Calculated properties

crystal, system, functional, remark, result
SiBrCl on the Sc/Si-terminated ScSi(010) surface (c < a < b setting), -, optB88-vdW//rev-vdW-DF2, "the same calculation in rev-vdW-DF2 missed its lab check; some starts fell apart, so it may be short-lived", "formation energy (gas-phase reference states: HCl, SiH4, HBr, H2) -3.63 eV"
interstitial O in amorphous In-Zn oxide (In:Zn = 5:1), "at a site where it rests at charge 0 as a peroxide ion, with O bonded to Zn at 1.95 Å, In at 2.36 Å, and O bonded to Zn at 2.12 Å, In at 2.15 Å, Fermi level at the conduction band minimum, against ½O2", DD-PBE0, "a learned potential made the glass; not checked against measurements, and a related check on crystals missed; one site in one model; includes a lasting rearrangement of the glass", formation energy of the defect in the -2 charge state -0.98 eV
O interstitial in low-density amorphous InGaZnO4 (4.75 g/cm³), "at a site where it rests at charge 0 as a peroxide ion, with O bonded to Ga at 1.91 Å, In at 2.21 Å, and O bonded to Zn at 2.06 Å, In at 2.22 Å, Fermi level at the conduction band minimum, against ½O2", HSE, "a learned potential made the glass; not checked against measurements, and a related check on crystals missed; one site in one model; a lower form exists", formation energy of the defect in the 0 charge state 0.83 eV
SiH3SiH2 adsorbed on Si-terminated NbSi2(10-12) precovered with 9.1 Cl per nm², 1.53 nm² cell, optB88-vdW//rev-vdW-DF2, "the same calculation in rev-vdW-DF2 missed its lab check on clean surfaces; the surface itself rearranges; the layer rearranges into a higher form than its reference, and a lower one may exist; an adsorbed state may be short-lived; the layer has a lower arrangement that the search missed; the search may have missed a lower arrangement of the layer; may include a further rebuilding of the surface", formation energy w.r.t. SiH4(g) + H2(g) 0.11 eV
nitrogen incorporated in place of oxygen in an amorphous Ga-Zn-O network (Ga-to-Zn ratio of 1 to 1), "average over 3 sites with 1 Ga and 3 Zn in the defect anion's first shell, ε_F at the CBM, chemical potentials ½E(N2) and ½E(O2)", HSE, "a learned potential made the glass; not checked against measurements, and a related check on crystals missed; a single hole may be bound too weakly", formation energy of the defect in the 0 charge state 4.80 eV
F_i in a-Ga-Zn-O (Ga:Zn = 2:1), "site where it relaxes to a fluoride ion in charge state -1, F coordinated to two Zn atoms at 1.87 and 2.02 Å, E_F at the CBM, relative to ½F2", DD-PBE0, a learned potential made the glass; not checked against measurements; one site in one model; includes a lasting rearrangement of the glass, formation energy of the defect in the -1 charge state -5.18 eV
substitutional In on an Hf site near the amorphous HfO2/amorphous In3GaZn2O8 interface, "a-HfO2, 0.7 Å from interface 2, 8-fold O-coordinated site, E_F = VBM of a-In3GaZn2O8, μ referenced to tetragonal In and hcp Hf", HISS, one site in one model; includes a wider rearrangement of the stack; a hybrid's energy for a metal is a doubtful reference; not checked against measurements, "formation energy, charge state +1 6.64 eV"
CHCHCCH on the (111) surface of platinum, -, optB88-vdW//rev-vdW-DF2, the same calculation in rev-vdW-DF2 missed its lab check, formation energy w.r.t. CH4(g) + H2(g) 4.43 eV